DFT results

A surface Hf atom (bonded to 6 O and H; 1.6 Å below the adsorbate-free surface's top heavy atom; one of 2 alike) beside intact adsorbed Si2H6 on hydroxylated monoclinic HfO2(-111), with 2.3 terminal OH and 2.3 bridging OH per nm² (coverage 0.76 per nm²) was studied in PBEsol ΔSCF on r²SCAN+rVV10 geometries (remark: its lab check passed, but had no case like this; less sure for a transition metal in a compound), where its hafnium 4f7/2 core-electron binding energy shift (ΔCEBE) from the same level in the substrate equals 0.01 eV.

A Hf atom (in C6H20Hf2N3O3; bonded to 3 O, and to 2 O of the surface) of the adsorbed product of the step Hf-O-H* + Hf(NMe2)4 → Hf-O-Hf(NMe2)3* + HNMe2 (earlier: HfCl4 binds at O-H and loses Cl as HCl, then H2O replaces the grafted group's Cl with OH, releasing HCl (three times)) on α-cristobalite SiO$_2$ (101) with silanol number α$_{OH}$ = 4.9 nm⁻² (single silanols) (surface coverage 0.61 nm⁻²) was studied in HSE06 ΔSCF on r²SCAN+rVV10 geometries (remark: not checked against measurements; the product may have lower forms; less sure, as electrons probably drifted into a level that the hole pulls down; less sure for a transition metal in a compound), where its Hf 4f7/2 CLS (reference: Hf bonded to 4 N in gas-phase TDMAHf) equals 2.28 eV.

Within HSE06 ΔSCF on r²SCAN+rVV10 geometries, a Hf atom (in Cl3Hf; bonded to 3 Cl, and to 3 F of the surface) of reacted HfCl4 (split into Cl3FHf (with F from the slab, on F) and Cl (on Si)) on F-terminated Si(100)-(2×1) (one F per dimer atom) (surface coverage 0.85 nm⁻²) (remark: not checked against measurements; other products may be lower; less sure for a transition metal in a compound) is found to have a Hf 4f7/2 XPS peak shift in binding energy, referenced to Hf with 4 bonded Cl neighbours in HfCl$_4$ vapour of -0.82 eV.